We ran DFT (PBEsol) on B3 Ga2 N5 [Cm] (-0.75% (010) biaxial strain) and found that its electron effective mass is 0.43 m_0.
When As4 Be1 Si2 Zn1 [P1] is calculated with r2SCAN meta-GGA (remark: doubtful), the electron effective mass is 0.35 m_0.
When ordered Hf2Pt2In0.5Ga0.5Sb [I-4] is calculated with r2SCAN meta-GGA, the electron effective mass is 0.78 m_0.
When C6H14P4O4Te2 [P-1] ((001) plane strained biaxially by +2.4%, remaining dimensions unchanged) is calculated with r2SCAN+D3(BJ), the electron effective mass is 0.99 m_0.
We ran SCAN on Ba2 Hf1 O9 Sr1 Zr2 [P-3m1] and found that its electron effective mass is 0.51 m_0.
When Ag5 Cl1 S2 [C2/m] is calculated with DFT (PBEsol), the electron effective mass is 0.29 m_0.
We ran DFT (PBEsol) on tetragonal strontium molybdate(VI) and found that its electron effective mass is 2.27 m_0.
When Hf2 Li1 O6 Sc1 [R3] is calculated with DFT-LDA, the electron effective mass is 1.62 m_0.